Mo(N(CH3)2)(NH) adsorbed on Mo/N-terminated β-Mo2N(001) by rev-vdW-DF2 → shortest bond from adsorbate Mo to surface Mo 2.64 Å, smallest bond length between N of the adsorbate and Mo of the surface 2.07 Å, r_max(Mo–N), adsorbate-internal bonds 2.13 Å, d(C–N) in the adsorbate 1.48 Å
Mo(CO)6 adsorbed on Mo(110) with an H precoverage of 4.6 nm⁻², slab cell with a surface area of 1.75 nm² by rev-vdW-DF2 → shortest bond from adsorbate Mo to surface Mo 2.71 Å, smallest bond length between C of the adsorbate and Mo of the surface 2.03 Å, smallest bond length between O of the adsorbate and Mo of the surface 2.13 Å, r_max(Mo–C), adsorbate-internal bonds 2.54 Å, r_max(C–O), adsorbate-internal bonds 1.36 Å